Computed values

| Formula | Space group | System | Theory | Remark | Result |
|---|---|---|---|---|---|
| β-silicon nitride | P6<sub>3</sub>/m, no. 176 | Sb<sub>Si</sub> defect, defect charge of +1 | GGA-PBEsol | its small supercell probably lowers the symmetry | on-site force constant of Sb (softest direction) 30.7 eV/Å²; on-site force constant of Sb (intermediate direction) 38.7 eV/Å²; on-site force constant of Sb (stiffest direction) 42.7 eV/Å² |
| indium gallium zinc oxide | R3m, no. 160 | Sb<sub>Ga</sub> defect, ordered cell, neutral defect | r²SCAN | rough, as an atom is too loosely held to be harmonic | on-site force constant of Sb (softest direction) 16.4 eV/Å²; on-site force constant of Sb (intermediate direction) 17.4 eV/Å²; on-site force constant of Sb (stiffest direction) 19.8 eV/Å² |
| 4H-silicon carbide | - | Sb<sub>C</sub> defect, 4H host, defect with net charge +1 on the hexagonal carbon lattice site | r²SCAN | - | on-site force constant of Sb (softest direction) 28.5 eV/Å²; on-site force constant of Sb (intermediate direction) 29.1 eV/Å²; on-site force constant of Sb (stiffest direction) 29.1 eV/Å² |
| indium phosphide | - | Sb<sub>In</sub> defect, defect charge +1, spin magnetic moment 1 μ<sub>B</sub> | r²SCAN | - | on-site force constant of Sb (softest direction) 8.8 eV/Å²; on-site force constant of Sb (intermediate direction) 8.8 eV/Å²; on-site force constant of Sb (stiffest direction) 8.9 eV/Å² |
| indium arsenide | - | Sb<sub>As</sub> defect, charge-neutral | HSE | - | on-site force constant of Sb (in any direction) 9.7 eV/Å² |
| corundum (alumina) | - | Sb<sub>Al</sub> defect, relaxed off-site Sb configuration, -2 charge state | GGA-PBEsol | - | on-site force constant of Sb (softest direction) 14.8 eV/Å²; on-site force constant of Sb (intermediate direction) 26.1 eV/Å²; on-site force constant of Sb (stiffest direction) 26.1 eV/Å² |
| germanium | - | Sb<sub>Ge</sub> defect, defect charge of +1 | GGA-PBEsol | the host's gap nearly or wholly closes in this functional | on-site force constant of Sb (in any direction) 10.4 eV/Å² |
| monoclinic gallium oxide | - | Sb<sub>Ga</sub> defect, charge-neutral, on the Ga(oct) sublattice | GGA-PBEsol | - | on-site force constant of Sb (softest direction) 12.4 eV/Å²; on-site force constant of Sb (intermediate direction) 16.2 eV/Å²; on-site force constant of Sb (stiffest direction) 18.2 eV/Å² |